Computed values

We ran r2SCAN+rVV10 with HSE06 band edges on Fd-3m Y2Ti2O7(100) on Ia-3 AgSbF6(100) and found that its valence band offset of Y2Ti2O7 with respect to AgSbF6 is 1.34 eV and its conduction band offset of Y2Ti2O7 with respect to AgSbF6 is 2.50 eV.
When hexagonal MoTe2(0001) with a cubic ZrO2(111) overlayer, lattice match 2 is calculated with r2SCAN+rVV10 with HSE06 band edges, the valence band offset of ZrO2 with respect to MoTe2 is -2.87 eV and the conduction band offset of ZrO2 with respect to MoTe2 is 0.918 eV.
When AlWO4(20-1) with a LiAlSi(110) overlayer is calculated with r2SCAN+rVV10 with HSE06 band edges, the valence band offset of LiAlSi with respect to AlWO4 is 1.90 eV and the conduction band offset of LiAlSi with respect to AlWO4 is 0.0285 eV.
When InGaP2(001) [zincblende (100)] with a BiOF(001) overlayer is calculated with r2SCAN+rVV10 with HSE06 band edges, the valence band offset of BiOF with respect to InGaP2 is -3.17 eV and the conduction band offset of BiOF with respect to InGaP2 is -0.752 eV.